## rock-salt MgO, C-on-O substitution, q = -2
DFT (PBEsol) results
distance from C to Mg (the 6 nearest Mg): 2.06 Å
stretching force constant between C and Mg (the 6 nearest Mg): 6.8 eV/Å²